{"compound": "hydroxyl-terminated α-Al2O3(0001) (bridging OH, 15.3 nm⁻²)", "system": "ordered monolayer of the aminosilane C14H16F17NSi (O-H* + R-SiMe2(NMe2) → O-SiMe2R* + HNMe2, R = 1H,1H,2H,2H-perfluorodecyl), 2.04 molecules per nm², 2 per cell", "method": "rev-vdW-DF2", "remark": "this kind of calculation missed its lab check; such changes were mostly too negative", "WF shift vs. uncoated substrate (flat-band vacuum-level step) [eV]": 0.99}